Computed values

La2ZnIn (space group P4/mmm)
functional: vdW-DF
density of states within about 0.4 eV of the Fermi level: 0.902 states/eV per atom

TiAu<sub>2</sub> (space group #139)
functional: OFR2
density of states within about 0.4 eV of the Fermi level: 0.547 states/eV per atom
spin polarisation near the Fermi level: 39.47 %
largest spin moment on one atom: 0.344 μB

LaCrFeP2 (space group I-4m2), Cu substituting for Fe, 1 in 5
functional: WC
density of states within about 0.4 eV of the Fermi level: 0.692 states/eV per atom
spin polarisation near the Fermi level: -12.66 %
net spin moment of the cell: 13.93 μB
largest spin moment on one atom: 1.623 μB

Ru<sub>5</sub>Rh<sub>7</sub> (space group #10), Pd<sub>Rh</sub> center (next to 5 Rh and 7 Ru), 1 of 14 replaced
functional: HSE06 hybrid DFT
density of states within about 0.4 eV of the Fermi level: 0.735 states/eV per atom

B2 PdIn, Ti<sub>In</sub> center, doped with 12.5% titanium
functional: HSE06 hybrid DFT
density of states within about 0.4 eV of the Fermi level: 0.361 states/eV per atom

Sc<sub>4</sub>As<sub>3</sub>Te (space group #194), Bi<sub>As</sub> center (site 1 of 2), doped with 16.7% bismuth
functional: r²SCAN+SOC
density of states within about 0.4 eV of the Fermi level: 0.372 states/eV per atom

Hf<sub>4</sub>NiAl (space group #124)
functional: HSE06 hybrid DFT
density of states within about 0.4 eV of the Fermi level: 0.890 states/eV per atom

Nb3WMn8 (space group P3m1)
functional: HSE06 hybrid DFT
remark: doubtful: the cell isn't fully relaxed
density of states within about 0.4 eV of the Fermi level: 0.855 states/eV per atom